Formula  Symmetry  Case  Functional  Remark  Result
self-trapped holes (a peroxide at charge +2) in amorphous In-Zn oxide (In:Zn = 1:3)  -  on atoms within a few Å of an O site at the top of the valence band, originally bonded to Zn at 1.96 Å, Zn at 2.03 Å, In at 2.17 Å, In at 2.18 Å, Fermi level at the conduction band minimum, against the perfect film  HSE06 (relaxed in HSE06)  a learned potential made the glass; not checked against measurements, and a related check on crystals missed; one site in one model; a lower form of another sort isn't counted  defect formation energy E^f[X^q] for q = +1 1.66 eV
amorphous In-Ga-Zn oxide (In:Ga:Zn = 2:2:1)  -  In atom (bonded to 6 O at 2.01 to 2.57 Å), defect-free, quenched sample 7  LAK on r²SCAN geometries  such values missed their lab check, which had only other elements; a learned potential made the glass  quadrupole coupling constant C_Q of ¹¹⁵In -375 MHz
bare AlN(10-10) surface  -  surface Al atom (bonded to 3 N, and to N of the adsorbate; 0.1 Å above the adsorbate-free surface's top heavy atom) beside intact adsorbed SiMe3(NMe2), coverage 1.08 per nm²  r²SCAN ΔSCF on r²SCAN+rVV10 geometries  its lab check passed, but had no case like this; its calibration, in a metal, may not carry over; at best metastable, as a reacted form is lower  Al 2p3/2 XPS binding energy referred to the vacuum level of the surface before adsorption and calibrated to a single measured peak 77.94 eV
reaction Mo(CH2CHCH2)Cp(CO)2(g) + 4 HCHO(g) → Mo(s) + 4 C2H2(g) + 6 CO(g) + 5 H2(g)  -  -  optB88-vdW//rev-vdW-DF2  this method missed its lab check, putting depositions too far uphill  reaction energy without zero-point or thermal corrections 12.24 eV; reaction Gibbs energy at 200 °C with all gaseous species at partial pressures of 1 bar 4.03 eV; reaction Gibbs energy at 300 °C with all gaseous species at partial pressures of 1 bar 2.60 eV; reaction Gibbs energy at 400 °C with all gaseous species at partial pressures of 1 bar 1.17 eV
boundary in a bicrystal of WC-type TaN twinned on (30-31)  -  -  r2SCAN  not checked against measurements  grain boundary energy 2.506 J m⁻²; interface excess volume per area 0.67 Å
titanium monosilicide  Pnma, orthorhombic  (101) surface, outer planes as cut: TiSi/Si/Si/Si at depths of 0.0/0.4/1.2/1.5 Å, axes: 6.5 × 3.6 × 5.0 Å  optB88-vdW//rev-vdW-DF2  not checked against measurements  workfunction 4.5 eV
zinc(II) oxide  -  Se on the O site, charge +1, spin 1/2, about C1 symmetry, nucleus: O with 4 Zn at 1.92 to 2.00 Å, 3.28 Å from the atom with the most spin  PBEsol on HSE06 geometries  -  ¹⁷O quadrupolar coupling constant C<sub>Q</sub> -1.39 MHz; net spin within the atom's Voronoi cell 0.017 electrons
gas-phase ion-pair formation e⁻ + Hf(NMe2)3(NEtMe) → Hf(NMe2)2(NEtMe)⁺ + NMe2⁻ + e⁻  -  -  ωB97M-V//ωB97X-D3(BJ)  not checked against measurements  thermodynamic threshold (T = 0 K) 8.91 eV